| crystal | space group | case | theory | remark | result |
|---|---|---|---|---|---|
| β-Ga2O3 | - | point defect Li_Ga, on the 4i site with 4 O neighbours at a mean 1.85 Å, with chemical potentials relative to the elements of 0 eV for Li and 0 eV for Ga | r2SCAN with HSE06 band edges + a polaron self-interaction correction | a lower state may be missing; not checked against measurements | formation energy (charge -1, Fermi level at VBM) 5.56 eV |
| Nb(110) whose terrace holds 0.8 F atoms per nm² | - | etch step *NbF + *F → NbF2(g) (the Nb is an adatom, and takes F from the terrace), 1.23 nm² surface cell | r2SCAN+rVV10 | - | TS Bader partial charge on the reacting F atom -0.81 e |
| zinc-blende SiGe | F-43m | vacancy of Si, an ordered alloy, charge -3, spin 1/2, about C2v symmetry, nucleus: Si with 4 Ge at 2.40 Å, 6.23 Å from the atom with the most spin, mean of 4 alike | r2SCAN on HSE06 geometries | the isotropic part lacks core polarization | ²⁹Si isotropic hyperfine coupling constant -7.67 MHz; axial spin-dipolar term b of the ²⁹Si A-tensor (A∥ = a_iso + 2b) -0.97 MHz |
| Ruddlesden-Popper Sr3Ti2O7 with 1 Pb for Sr in 2 formula units | - | stress-free, space group P1, the ideal Ruddlesden-Popper cell's axes a ≤ b | PBEsol | the same calculation in r2SCAN+rVV10 missed its lab check; the cell is polar, so this may be a frozen ferroelectric's response | soft TO mode frequency for E ∥ a 83 cm-1; soft phonon frequency for polarization along b 95 cm-1; soft phonon frequency for polarization along c 89 cm-1; soft-mode fraction of the ionic dielectric constant along a 0.52; relative contribution of the soft mode to the lattice dielectric constant along b 0.13; soft-mode fraction of the ionic dielectric constant along c 0.11 |
| H-terminated Si(001)-(2×1) apart from the reaction site, with one subsurface C atom directly below the reaction site | - | reaction SiH2Cl2(g) → SiH2Cl* + Cl* (dissociative adsorption) at the two atoms of one dimer (bare Si and bare Si), 2.36 nm² surface cell | r2SCAN+rVV10 | this method missed its lab check on barriers | E_a (relative to the adsorbed state) 0.05 eV; saddle-point energy relative to the separated reactants -0.39 eV; reverse barrier height E_b,rev 2.11 eV; overall energy barrier (largest rise from any state to a later one) 0.05 eV |
| Be-doped wurtzite ZnO with Be on 41.7% of cation sites | - | σ = 0, Zn28Be20O48 SQS (one configuration), homogeneous P reversal, wurtzite → h-BN-like → inverted wurtzite | r2SCAN | not checked against measurements | ferroelectric switching energy barrier 215.7 meV per formula unit; energy difference between the reversed and initial states at fixed dopant positions 1.0 meV per formula unit; ½ΔP on switching, c-axis component 99.0 μC/cm² |
| GaAs | F-43m | B substituting for Ga at the (110) antiphase boundary, with an in-plane translation away from the ideal structure, q = 0 | HSE06 on r2SCAN geometries (VASP) | not checked against measurements; the reference site may not be converged | E_seg at the site nearest the fault plane, negative for binding -0.250 eV |
| the first transition state in the aqueous cleavage of the Si-Si bond of SiF-Si under the dimer of a nine-atom cage cut from Si(100) and capped with H (a cluster model of silicon) by OH⁻ | - | 3 further explicit waters, etchant at 1 mol/L, associative path; at this point: Si-O forms and H transfer | B3LYP-D4/C-PCM | - | Si–Si distance to the leaving group 2.350 angstrom; magnitude of the imaginary vibrational frequency 810 cm-1; length of the partially formed Si-O bond 2.886 angstrom; angle of the bond being formed to the leaving-group bond 77 degrees |
| otherwise H-covered diamond(001)-2×1 | - | reaction H(g) + CH3* → CH2* + H2(g) (abstraction by a radical) at a surface C atom, C-H at a neighbouring site, 1.01 nm² periodic surface cell | r2SCAN+rVV10 | - | TS distance between the two H atoms that become bonded 0.95 angstrom; transition-state interatomic distance of the C–H bond broken in the reaction 1.33 angstrom; lower bound on ν‡ (imaginary mode, absolute value) 1177 cm-1 |
| gaseous Al(C2H5)3 | - | - | r2SCAN+rVV10 | - | ΔE_dim per dimer, negative when the dimer is bound -1.10 eV |
| Si–N bond-breaking reaction of SiF3-N(SiH3)2 (a cluster representing silicon nitride) with F⁻ and NH4⁺ in water | - | 3 extra explicit H2O, [preassociated etchant] = 1 M, associative mechanism | PBE0-D3(BJ)/SMD//B3LYP-D4 | this method missed its lab check | G_rel of the reactant complex (RC) at 25 °C, with the infinitely separated reactants set to zero 36.0 kJ mol⁻¹; ΔG(INT1, adduct) at 25 °C relative to separated reactants -26.7 kJ mol⁻¹; ΔG‡(TS2) with respect to the separated reactants for Si–O bond formation at 25 °C 5.2 kJ mol⁻¹; G_rel of intermediate 2 (adduct, 25 °C, reference: reactants at infinite separation) 0.5 kJ mol⁻¹; TS3 free energy referenced to the free reactants (H transfer, 25 °C) 11.8 kJ mol⁻¹; Gibbs energy ΔG at 25 °C of the third intermediate (an adduct) referenced to infinitely separated reactants 3.8 kJ mol⁻¹ |
| adsorbate-free W (110) facet | - | O atom (bonded to C, and to 2 W of the surface) of intact adsorbed CO2, adsorption density 0.88 nm⁻² | PBEsol ΔSCF on r2SCAN+rVV10 geometries | not checked against measurements; at best metastable, as a reacted form is lower | O 1s binding energy shift relative to O bonded to C in gas-phase CO2 (work function of the adsorbate-free surface added) -4.97 eV |
| layered hexagonal phase of Al0.67Sc0.33N with a gallium cation fraction of 8.33%, constrained to stay flat | - | on a wurtzite-phase (0001) template at +2% epitaxial strain, single quasirandom Al28Sc16Ga4N48 supercell | LDA | not checked against measurements | energy referenced to the wurtzite film 87.7 meV per formula unit |
| Mo(CH3)Cl4* → MoCl4* + CH3* on Mo(321) | - | - | r2SCAN+rVV10//rev-vdW-DF2 | this method puts whole depositions too far uphill | surface reaction energy ΔE, each adsorbate in its own cell -1.38 eV |
| beta-Si3N4 | P6_3/m | point defect O_i, total spin moment of 1 μB in the +1 charge state and 0 μB in the 0 charge state, with a metastable structure in the 0 charge state | HISS + one-dimensional multiphonon theory with HSE06 coupling | from an extrapolated curve; such values missed their lab check badly, and real capture can be far faster | hole capture cross section by direct multiphonon emission at 300 K for the defect in charge state 0 1e-14 cm² |
| loss of Cl⁻ from gaseous TiF2Cl2⁻ to give TiF2Cl | - | - | ωB97M-V//ωB97X-D3(BJ) | not checked against measurements | ΔE_diss(0 K) 2.85 eV |
| SiHCl2 + Br⁻ channel of DEA to gaseous SiHCl2Br | - | - | PBE0-D3(BJ)//ωB97X-D3(BJ) | not checked against measurements | thermochemical onset at 0 K 0.63 eV |
| gaseous Hf(SiH3)(OMe)2 | - | name: dimethoxo(silyl)hafnium | ωB97M-V//ωB97X-D3(BJ) | not checked against measurements | EA_adiab 0.56 eV |
| the gas-phase reaction BF3(PMe3) → BF3 + PMe3 | - | - | ωB97M(2)//PBE0-D3(BJ) | this method missed its lab check | bond dissociation enthalpy (BDE) at 298 K 61.9 kJ mol⁻¹ |
| gaseous Co(NO)⁺ | - | doublet, cation of: nitrosylcobalt | PBE0-D3(BJ)//ωB97X-D3(BJ) | - | electronic energy difference E(quartet) − E(doublet) 0.26 eV |
| the aqueous half-reaction [CrOF4(OH)]⁻ + 3 H⁺ + 3 e⁻ ⇌ [CrF4(H2O)2]⁻ | - | - | PBE0-D3(BJ)/SMD//B3LYP-D4 with 12 explicit outer waters | the method's mean absolute error on like measurements is 0.19 V; a relaxation didn't converge; a species often fell apart among outer waters | standard reduction potential E° versus the standard hydrogen electrode 2.41 V |
| low-density non-crystalline InGaZnO4 (mass density 5.24 g/cm³) | - | Ga atom (bonded to 4 O; 3.73 Å from the defect) at an O vacancy (charge 0; the missing O was bonded to 2 Ga and 2 Zn; nearest metals Ga at 1.5 Å, Ga at 1.6 Å, Zn at 2.5 Å, Zn at 3.3 Å and Zn at 3.6 Å) | r2SCAN | such values missed their lab check; a learned potential made the glass | nuclear quadrupole coupling constant C_Q of ⁷¹Ga -11.4 MHz; electric-field-gradient (EFG) asymmetry η 0.44 |
| Mo2N | I4_1/amd | point defect Ru_Mo | PBEsol on r2SCAN geometries | not checked against measurements; the host's order may not be its lowest; the perfect host can distort, which makes this less sure; may not be converged with the cell's size | solution energy of Ru relative to bulk Ru and bulk Mo 0.81 eV |
| amorphous SiO2 with 4.1 OH groups per square nanometer | - | reaction O-H* + O-Zr(NMe2)3* → (O)2Zr(NMe2)2* + HNMe2 (later ligand exchange; following O-H* + Zr(NMe2)4 → O-Zr(NMe2)3* + HNMe2; the grafted Zr is bonded to one O of the surface), 1.45 nm² surface cell | transition-state theory on rev-vdW-DF2//r2SCAN+rVV10 | r2SCAN+rVV10 missed its lab check on barriers; may be largely strain; one patch of a glass that a learned potential made | decadic logarithm of the kinetic constant for passing over the barrier, k in s⁻¹, at 100 °C 11.9; decadic logarithm of the kinetic constant for passing over the barrier, k in s⁻¹, at 200 °C 12.0; decadic logarithm of the kinetic constant for passing over the barrier, k in s⁻¹, at 300 °C 12.1; decadic logarithm of the kinetic constant for passing over the barrier, k in s⁻¹, at 400 °C 12.2 |
| amorphous In-Ga-Zn oxide (In:Ga:Zn = 1:3:6) | - | H atom (of a hydroxyl; nearest O at 0.976 and 2.00 Å; its O has Zn at 1.95 Å (which has 4 O), Zn at 2.00 Å (4 O), Zn at 2.33 Å (5 O)) at interstitial H (charge -1; as a hydroxyl; nearest metals Zn at 2.3 Å, Zn at 2.4 Å, Ga at 2.4 Å, Zn at 2.7 Å and Zn at 2.9 Å) | HSE06 on r2SCAN geometries | such values missed their lab check, which had only other elements; a learned potential made the glass; metals trap two of the electrons, and in HSE06 such forms are almost never as stable as charge +1 | ²H NMR quadrupolar coupling parameter C_Q 0.260 MHz; electric-field-gradient (EFG) asymmetry η 0.04 |
| vacuum-separated Hf0.5Zr0.5O2 (011) slab containing 4 cation layers and constructed from the monoclinic structure (space group P21/c) | - | bare, with alternating planes of hafnium and zirconium | r2SCAN on r2SCAN+rVV10 geometries | not checked against measurements | specific surface energy (mean of both faces) 1.6 J m⁻²; energy difference E − E_m (m: bulk monoclinic P21/c phase) 938.7 meV per cation; vacuum-level difference ΔE_vac between the two sides (absolute value) 0.00 eV |
| gaseous HfCl2Br2 | - | name: dibromodichlorohafnium | B2GP-PLYP-D3(BJ)//ωB97X-D3(BJ) | not checked against measurements | vertical ionization potential 10.94 eV; ionization energy (adiabatic) 10.55 eV; vertical first electron affinity 0.58 eV; EA_adiab 1.14 eV; anion vertical detachment energy 2.15 eV |
| monoclinic HfO2 | P21/c | Sc on Hf's site, charge 0, spin 1/2, about C1 symmetry, nucleus: O with 3 Hf at 2.04 to 2.19 Å, 2.7 Å from the atom with the most spin | DD-PBE0 on HSE06 geometries | a lower, rearranged state exists | ¹⁷O Fermi contact term -10.3 MHz; anisotropic part b of the ¹⁷O hyperfine interaction (A∥ = a_iso + 2b) -10.2 MHz; N↑ − N↓ in the atom's Voronoi cell 0.058 electrons |
| indium gallium oxide (amorphous, 3 In per 1 Ga) | - | O atom (bonded to 4 In; 3.62 Å from the defect) at an O vacancy (charge +2; the missing O was bonded to 3 In and 1 Ga; nearest metals In at 2.2 Å, Ga at 2.3 Å, In at 2.3 Å, In at 2.8 Å and Ga at 3.1 Å) | r2SCAN | not checked against measurements; a learned potential made the glass; without the cell's charged background, about 0.2 eV higher per unit of positive charge; with the core hole its sign may differ | initial-state contribution to the O 1s binding energy shift from the average over O atoms in the defect-free film 0.49 eV; ΔE_B(O 1s, initial state) with respect to the same site in the defect-free cell 0.14 eV |
| gallium zinc oxide (amorphous, 1 Ga per 2 Zn) | - | O atom (bonded to 4 Zn; 3.08 Å from the defect) at an O vacancy holding one H (charge +1; as H on metal; the missing O was bonded to 4 Zn; nearest metals Zn at 1.8 Å, Zn at 2.0 Å, Zn at 2.5 Å, Zn at 3.0 Å and Ga at 3.0 Å) | r2SCAN | such values missed their lab check; a learned potential made the glass | oxygen-17 quadrupolar coupling C_Q -2.25 MHz; electric-field-gradient (EFG) asymmetry η 0.14 |
| bare Ru(0001) following bromine adsorption, 15.9 × 10¹⁴ cm⁻² Br added | - | removal of one surface atom as RuBr3(g), 0.76 nm² surface cell | RPBE//r2SCAN+rVV10 | not checked against measurements; a rebuilt layer, which a real surface needn't reach; an upper bound | E_rem, lowest value among the sites found, any ligands sourced from the surface 0.30 eV |
| single-layer PtSe2 stacked on polar single-layer Ga2Se3 with the α-In2Se3 structure | - | 1×1 overlayer on a 1×1 polar layer strained to match it, going from the state polarized away from PtSe2 to the state polarized toward it | HSE06-D3(BJ) on r2SCAN+rVV10 geometries | not checked against measurements | change in total energy per unit area 2.09 meV/Å²; change in the electrostatic potential step ΔV (vacuum above minus vacuum below) 2.708 V |